{"compound": "MgPtSi", "space_group": "Pnma", "system": "(100) surface, ending in Mg over Pt", "method": "DFT (r2SCAN)", "surface energy [J/m²]": 1.1}
{"compound": "MgZr3N (111)", "space_group": "Pm-3m", "system": "terminated by a half-occupied layer of N, with MgZr3 beneath", "method": "DFT (r2SCAN)", "surface energy [J/m²]": 1.9}
{"compound": "Ba4Au3Si20", "space_group": "Pm-3n", "system": "(110) surface, ending in half a plane of BaAu over Si", "method": "DFT (r2SCAN)", "surface energy [J/m²]": 0.9}
{"compound": "MnFeTe2 (001)", "space_group": "P-4m2", "system": "Te-terminated, with MnFe beneath", "method": "r²SCAN+rVV10", "surface energy [J/m²]": 0.2}
{"compound": "LaPdIn5 (100)", "space_group": "P4/mmm", "system": "terminated by a half-occupied layer of In, with LaPdIn2 beneath", "method": "DFT (r2SCAN)", "surface energy [J/m²]": 0.8}
{"compound": "β-Zn2P2O7 (010)", "space_group": "C2/m", "system": "Zn-terminated, with 2 O beneath", "method": "DFT (r2SCAN)", "surface energy [J/m²]": 0.9}
{"compound": "Eu3Cu2Zn2P4 (0001)", "space_group": "P-3m1", "system": "Zn-terminated, with P beneath", "method": "DFT (r2SCAN)", "surface energy [J/m²]": 0.6}
{"compound": "Ta4WMn (100)", "space_group": "P4/mmm", "system": "terminated by a half-occupied layer of Ta2Mn, with Ta2W beneath", "method": "DFT (r2SCAN)", "surface energy [J/m²]": 3.3}
{"compound": "ZrRhGe (001)", "space_group": "Pnma", "system": "Rh-terminated, with Ge beneath", "method": "DFT (r2SCAN)", "surface energy [J/m²]": 2.1}
{"compound": "AsPO4 (001)", "space_group": "Pnma", "system": "terminated by 2 O (out of PO2), with As, P (out of PO2) and O beneath", "method": "r²SCAN+rVV10", "surface energy [J/m²]": 0.7}
{"compound": "TaNbGaC (10-10)", "space_group": "P6_3mc", "system": "terminated by Ga (out of TaNbGa), with TaNb (out of TaNbGa) and 2 C beneath", "method": "DFT (r2SCAN)", "surface energy [J/m²]": 2.0}
{"compound": "marinite Li2Mn(SO4)2 (100)", "system": "terminated by O (out of SO), with S (out of SO) and O beneath", "method": "r²SCAN+U", "surface energy [J/m²]": 0.6}
{"compound": "Sr2RhIrO6", "space_group": "C2/m", "system": "(010) surface, ending in Sr2RhIrO6 over Sr2RhIrO6", "method": "DFT (r2SCAN)", "surface energy [J/m²]": 1.8}
{"compound": "CuIn2PSe2 (001)", "space_group": "I-4m2", "system": "terminated by a half-occupied layer of Cu, with Se beneath", "method": "r²SCAN+rVV10", "surface energy [J/m²]": 0.4}
{"compound": "CaNb2O6 (10-1)", "space_group": "C2/m", "system": "O-terminated, with O and NbO beneath", "method": "DFT (r2SCAN)", "surface energy [J/m²]": 0.7}
{"compound": "NbIrGe (210)", "space_group": "Pnma", "system": "Ge-terminated, with Nb beneath", "method": "DFT (r2SCAN)", "surface energy [J/m²]": 1.9}
{"compound": "C12H16CuN4O4 (010)", "space_group": "P2_1/c", "system": "terminated by a half-occupied layer of H, with H, H, H, O, CO, C, C2H3, C, N, CuC2H2N2, N, C, C2H3, C, CO, O, H, H, H, 2 H and H beneath", "method": "r²SCAN+rVV10", "surface energy [J/m²]": 0.2}
{"compound": "Mg3Pd4Ga (101)", "space_group": "I4/mmm", "system": "terminated by a half-occupied layer of Mg, with Pd beneath", "method": "DFT (r2SCAN)", "surface energy [J/m²]": 1.4}
{"compound": "BaTi2O5", "space_group": "C2/m", "system": "(010) surface, ending in BaTi2O5 over BaTi2O5", "method": "DFT (r2SCAN)", "surface energy [J/m²]": 0.9}
{"compound": "SrAs2O6 (11-20)", "space_group": "P-31m", "system": "terminated by 2 O, with O beneath", "method": "DFT (r2SCAN)", "surface energy [J/m²]": 0.9}
{"compound": "NaSr3SbO6 (10-11)", "space_group": "R-3c", "system": "terminated by a half-occupied layer of NaSr, with O beneath", "method": "DFT (r2SCAN)", "surface energy [J/m²]": 1.4}
{"compound": "Ca2Rh5B4 (001)", "space_group": "Fmmm", "system": "terminated by a half-occupied layer of Rh, with Ca beneath", "method": "DFT (r2SCAN)", "surface energy [J/m²]": 2.3}
{"compound": "orthorhombic BaNb2O6 (110)", "space_group": "C222_1", "system": "terminated by 2 O, with Ba beneath", "method": "DFT (r2SCAN)", "surface energy [J/m²]": 1.1}
{"compound": "Ti5Se4 (110)", "space_group": "I4/m", "system": "Se-terminated, with Ti beneath", "method": "DFT (r2SCAN)", "surface energy [J/m²]": 0.5}